| Formula | Space group | Method | Result |
|---|---|---|---|
| tetragonal Ti2SiAsTe2 | P-4m2, tetragonal | SCAN+rVV10 | ΔH_f -0.7 eV/atom |
| Cd2PdCuP2 | P-6m2 | PBEsol+SOC | near-Fermi-level density of states (DOS, window half-width ≈ 0.2 eV) 0.401 states/eV per atom |
| tetragonal Ga4PN2Sb | P-4m2, tetragonal | LDA | lowest zone-center optical phonon frequency (negative if imaginary) 45.46 1/cm |
| tetragonal Ag2ZnPbS4 | I-4, tetragonal | ωB97X | cell volume per atom 24 A^3/atom |